Simulation summary

compound & case & theory & remark & log10 of the uptake rate ratio of W(110) to SiO$_2$ at 150 °C \\
\hline
bare W(110) versus amorphous SiO2 with 4.1 OH per nm² & initial uptake of tetrakis(ethylmethylamido)hafnium after the inhibitor acetic acid (100 Pa; a full layer wherever it stays), precursor at 10 Pa & transition-state theory on optB88-vdW//r2SCAN+rVV10 (no better than guessing on published processes) & r2SCAN+rVV10 missed its lab check on sticking probabilities; first steps on ideal surfaces, not a film's selectivity; one patch of a glass that a learned potential made; the slab has a lower form; this approach missed its lab check on selectivity; uptake on SiO2 is rough; uptake on W(110) is rough & -42.6 \\